LiFeNbO₄ (lithium iron niobium oxide) (space group Imma) / LDA / formation energy -2.3 eV per atom